Simulation summary

[HSE06+D3(BJ)] H_i near the a-HfO2/1L-WS2 interface, 0.4 Å into the monolayer WS2 from interface 2, bonded to 1 O at charge +1, bonded to 1 Hf at charge -1 (remark: one site in one model): shortest bond distance from the H atom, to a neighbouring Hf, charge state -1 = 1.928 Å, IAO charge of the H atom, charge state -1 = -0.41 e